Computed values

Q: What does GGA-PBEsol give for In7NAs6 (R3)?
A: The shear modulus (Hill average) is 27.40 GPa, the Young's modulus (Hill average) is 71.69 GPa, the elastic constant C11 is 104.8 GPa, the elastic constant C12 is 43.87 GPa, the elastic constant C13 is 37.50 GPa and the elastic constant C33 is 113.1 GPa.

Task: estimate the SevenNet-l3i5+D3(BJ) (machine-learned potential) result for monoclinic AuPS2 (Pm) (remark: doubtful: it relaxed to a cell whose proportions differ from the given one's by over 8%).
Answer: shear modulus (Hill average) 14.93 GPa, Young's modulus (Hill average) 37.52 GPa and Poisson's ratio (Hill average) 0.256